Calculated properties

We ran phonons alone in r²SCAN, at 300 K on Sc2CuN in P4/nmm and found that its electron MFP at room temperature (r²SCAN, incl. SOC correction if any) is 7.3 nm and its phonon-limited electrical resistivity at room temperature (r2SCAN, including any spin-orbit correction) is 35.38 uOhm cm.